Computed values

When MgSnAs2 [R3m] is calculated with PBEsol (remark: doubtful), the density of states within about 0.2 eV of the Fermi level is 0.075 states/eV per atom.
When AgNiIn (100) [I4mm] (4.7 Å thin film) is calculated with PBEsol (remark: doubtful), the density of states within about 0.2 eV of the Fermi level is 0.768 states/eV per atom.
We ran LDA on ZrNiSi$_2$ [Pmn2$_1$] and found that its density of states within about 0.2 eV of the Fermi level is 0.305 states/eV per atom.
We ran PW91 on pyrite-type PdSe$_2$ (100) (6.3 Å thin film) and found that its density of states within about 0.2 eV of the Fermi level is 0.253 states/eV per atom.